Simulation summary

We ran r²SCAN+rVV10 on a substrate-free Hf0.5Zr0.5O2 film 5 cation layers thick, cut parallel to the (100) plane of the antipolar Pbca crystal (hkl relative to a 10.0 Å × 5.2 Å × 5.1 Å cell, alternating Hf and Zr cation planes, unpassivated) (remark: not checked against measurements) and found that its mean bond distance from O to its 2 nearest-neighbor cations at the surface where the vacuum level is higher is 2.03 Å, its avg. O Bader charge (bound to 2 cations, higher-E_vac face) is -1.26 e, its mean bond distance from O to its 3 nearest-neighbor cations at the surface where the vacuum level is higher is 2.08 Å and its avg. O Bader charge (bound to 3 cations, higher-E_vac face) is -1.31 e.